DFT-PBEsol gives orthorhombic hafnium tin oxide HfSnO4 in Pnc2 a static dielectric constant of 17.0.
DFT-r2SCAN predicts that trirutile-type MgBi2O6 (+1% biaxial strain in the (001) plane) has a strain normal to the (001) plane of -0.663 %.